DFT results

## monoclinic HfTiV2Se8 [C2/m, No. 12], sheet, 2 layers
rVV10 results
computed band gap: 0.00 eV

## V2MoCr [Fm-3m], (110) surface, 12.6 Å film
r2SCAN results
mean distance to the nearest neighbour: 2.522 Å
distance between the film's outermost nuclei: 10.59 Å
shortest distance between two atoms: 2.470 Å